Simulation summary

With HSE06, we obtain for In6GaSbAs6 [R3m, #160] (remark: doubtful: it includes the strain energy of another functional's geometry) a ΔEf of -0.35 eV atom⁻¹. Calculations on HfZrTi2Ta4Ge4 [Amm2] (at 8 GPa) with r2SCAN+SOC yield a cell volume per atom of 17.0 Å3/atom. Calculations on W8NbMo [P-1] (-3% biaxial strain in the (001) plane) with r2SCAN yield an average DOS within approximately ±0.2 eV of the Fermi level of 0.412 states/eV per atom, an E(ε) − E(0) of 48.81 meV atom⁻¹ and a mean biaxial stress (tension positive) of -17.15 GPa. Calculations on the sodium lithium gold carbide Na2LiAu3C6 [R32, #155] with r2SCAN yield a cell volume per atom of 19.3 Å3/atom. With r2SCAN+rVV10, we obtain for the tin platinum germanide SnPt3Ge2 [P6/mmm, #191] a ΔEf of -0.20 eV atom⁻¹. Calculations on ferroselite (FeSe2) with r2SCAN (remark: without LO-TO splitting) yield a top zone-centre optical mode of 318 cm-1. Calculations on Sr2Cu intermetallic [I4/mcm, #140] with SCAN yield an average DOS within approximately ±0.2 eV of the Fermi level of 0.804 states/eV per atom. With vdW-DF, we obtain for Ag2CoSnS4 [I-42m] (-1.6% biaxial strain in the (100) plane) a max. atomic spin moment ms of 2.240 Bohr magnetons. With OFR2, we obtain for the barium hafnium antimonide BaHfSb2 [R-3m, #166] (using the BaHfAs2 cell parameters) an average DOS within approximately ±0.2 eV of the Fermi level of 0.207 states/eV per atom and a Fermi-surface average of vF of 6.820 10⁵ m/s. Calculations on Ir5Pt intermetallic [Cmmm, #65] (-1% equibiaxial strain in (001)) with r2SCAN yield a largest Ir–ligand distance in the first coordination shell of 2.760 angstrom and an εzz (z normal to the (001) plane) of 0.845 %. With HSE06, we obtain for NaAlNH [P63mc, #186] a cell volume per atom of 11.3 Å3/atom. Calculations on PbCdSTe [Cm, #8] with PBEsol yield a ΔEf of -0.39 eV atom⁻¹.